Computed values

| crystal | symmetry | theory | colour CIELAB (L*) | colour CIELAB (a*) | colour CIELAB (b*) | colour CIELAB (C*) |
|---|---|---|---|---|---|---|
| HfPd4Au3 | P4/mmm | r²SCAN | 84 | -1 | -1 | 1 |
| Ba4Au3 | C2/m | r²SCAN | 85 | -10 | 16 | 19 |
| Ba2Pd2Bi | Immm | r²SCAN+rVV10 | 70 | 1 | 2 | 2 |
| CsAu3Ga2 | Pnma | r²SCAN | 79 | -1 | 3 | 3 |
| ScHfRh4Si2 | Amm2 | r²SCAN | 74 | 1 | 4 | 4 |
| Sr2PdPt3Sn4 | P-4m2 | r²SCAN | 82 | 0.00 | 12 | 12 |
| B11 TiAu | - | r²SCAN | 80 | 0.00 | 7 | 7 |
| Au9Ga2Bi | P6/mmm | r²SCAN | 87 | 2 | 5 | 5 |
| Sc2Zn15In2 | R-3m | r²SCAN | 84 | 0.00 | -4 | 4 |
| CrMn6P4 | P-6m2 | r²SCAN | 76 | 0.00 | 1 | 1 |
| Y5IrAu2 | Pbam | r²SCAN | 75 | 0.00 | 10 | 10 |
| CaNi2Sb2 | P4/nmm | r²SCAN | 68 | 4 | 4 | 6 |
| Y3Ru2Ga9 | Immm | r²SCAN | 79 | -1 | 2 | 2 |
| YSbS | P4/nmm | r²SCAN | 69 | 4 | -2 | 4 |
| LiWPt6 | P4/mmm | r²SCAN | 84 | 1 | -2 | 3 |
| HfZr5N6 | C2/m | r²SCAN | 97 | -2 | 8 | 8 |
| Sr2AgSn6 | Amm2 | r²SCAN | 83 | 1 | 5 | 6 |
| CaAu4Sb | F-43m | r²SCAN | 78 | 2 | -3 | 3 |
| AcRuAsH | P4/nmm | r²SCAN | 72 | -4 | 0.00 | 4 |
| La2PdAgAs2O2 | P-4m2 | r²SCAN | 60 | -4 | -8 | 9 |
| HfZrMo4 | F-43m | r²SCAN | 84 | -1 | 2 | 2 |
| PdPtIn2 | P4/mmm | r²SCAN | 76 | -1 | 3 | 3 |
| Hf3Ru2Au | P4/mmm | r²SCAN | 75 | -1 | 8 | 8 |
| MgIn2Bi2 | Cm | r²SCAN+rVV10 | 84 | -1 | 0.00 | 1 |
| Sc4PdPt2Ag | R-3m | r²SCAN | 70 | 5 | 26 | 26 |
| La3N2Se | P-3m1 | r²SCAN | 49 | -7 | -13 | 15 |
| Sr2Zn7Ga | P-4m2 | r²SCAN | 88 | -5 | 7 | 9 |
| YAgGe | P-62m | r²SCAN | 74 | 0.00 | -2 | 2 |
| triple perovskite LiBa3Os2O9 | - | r²SCAN | 61 | -12 | 17 | 20 |
| BaSr5Zn6 | Cmmm | r²SCAN | 83 | -1 | 0.00 | 1 |
| Mg2Au3Ga | P-3m1 | r²SCAN | 92 | -1 | 0.00 | 1 |
| YZrRh | Pnma | r²SCAN | 73 | 6 | -2 | 6 |